Calculated properties

OH-terminated amorphous SiO2 (4.1 OH nm⁻²), reaction O-H* + Hf(NMe2)4 → O-Hf(NMe2)3* + HNMe2 (Hf(NMe2)4 = tetrakis(dimethylamido)hafnium) at a full inhibitor layer of bis(dimethylamino)dimethylsilane (bound by SiMe2(NMe2)2 + H* → SiC4H12N* + C2H7N; 2.1 per nm²), 1.45 nm² of surface per supercell by optB88-vdW//r2SCAN+rVV10 (remark: not checked against measurements; one patch of a glass that a learned potential made; the slab has a lower form) → transition-state level, with the zero of energy at the separated reactants -0.44 eV, reaction barrier from the adsorbed state 0.55 eV, reaction energy from the separated reactants to the adsorbed products -1.39 eV, reaction energy to the fully separated products, referenced to the separated reactants -0.91 eV
CH2CNC on the (0001) surface of ruthenium precovered with 3.9 nitrogen atoms per nm², slab area 1.02 × 10⁻¹⁴ cm² per cell by rev-vdW-DF2 (remark: this method missed its lab check on clean surfaces; the layer rearranges into a higher form than its reference, and a lower one may exist; the search may have missed a lower arrangement of the layer) → formation energy w.r.t. CH4(g) + NH3(g) + H2(g) 4.34 eV, adsorption energy difference from the bare surface (positive if weaker) 0.61 eV
the reaction CCCHCHCHCC* → CHCHCC* + CHCC* on Mo(110) by r2SCAN+rVV10//rev-vdW-DF2 (remark: the same calculation in rev-vdW-DF2 missed its lab check) → activation barrier relative to the adsorbed reactant 1.15 eV
a 6-layer stack of InSe in AbbA BccB CaaC AbbA BccB CaaC stacking, sites lettered from the bottom, anions in capitals by r2SCAN+rVV10 (remark: not checked against measurements) → interlayer E_bind (per interface) 14.90 meV Å⁻², ΔV (top vacuum − bottom vacuum) -1.5 mV, 2D sheet polarization normal to the plane (positive toward the top) -0.013 pC/m
beta-Si3N4 [P63/m, #176], osmium atom occupying a silicon lattice site, μ_tot(q = 0) = 0 μB, μ_tot(q = -1) = 1 μB by HSE06 (remark: such energies were too low in their lab check) → E_em for electron capture at q = 0 (vertical, if radiative) 1.53 eV, E_abs for electron photoemission to the conduction band from q = -1 (vertical) 3.16 eV, classical (Franck-Condon) emission energy for radiative hole capture at charge -1 2.60 eV, vertical optical transition energy for hole ionization at q = 0 4.24 eV
wurtzite ZnO [P63mc], interstitial N, charge +1, Cs symmetry, local vibrational mode: the 2nd highest of 2, mostly of atoms other than the defect's N, in a phonon gap by HSE06 at r2SCAN's lattice (remark: its lab check passed, but had no case like this) → harmonic vibrational frequency 344 cm⁻¹
InGaZnO4 [P2/m], P on O's site, with its cations ordered, on the O site with 2 Ga + 2 Zn neighbours at a mean 2.03 Å, net spin 0 μB at charge +1 and 1 μB at charge 0, in a metastable form at charge +1 by HSE06 (remark: one charge is never the lowest (negative U); other motions may carry the capture; one vibration describes it poorly; from an extrapolated curve; such barriers missed their lab check, and real ones can be far lower) → activation barrier for capture of a hole at charge 0, Marcus model 0.01 eV
single Al atom on suspended monolayer h-BN with a six-atom nanopore (one ring missing), 6 rim atoms each saturated by one H by r2SCAN+rVV10 (remark: this method missed its lab check) → adsorption energy at the most stable site, relative to the isolated atom (positive = bound) 0.66 eV, E_TS − E_free atom for penetration through the sheet 0.34 eV, lowest-energy-site energy with respect to bulk aluminum 3.07 eV, relative energy of the pass-through transition state (zero: Al atom in its bulk) 4.07 eV, energy at the global minimum site vs. adatom on the pristine sheet -0.36 eV, transition-state energy for passing through the sheet, relative to an adatom on the pristine sheet 0.64 eV